At the ωB97X-D3(BJ) level, gaseous P(OEt)2⁺ (singlet, cation of: diethoxophosphorus) shows a shortest P–O bond length (central atom to ligand) of 1.525 angstrom, a maximum centre-to-ligand P–O distance of 1.545 angstrom and an O–P–O angle of 106 °.
At the PBE0-D3(BJ) level, gaseous P(OH)3 shows a shortest P-O bond length (center to ligand) of 1.611 angstrom, a d_max(P-O), center to ligand of 1.645 angstrom, an intrinsic atomic orbital partial charge on the central phosphorus of 1.26 e and a Bader charge of the central P atom of 2.30 e.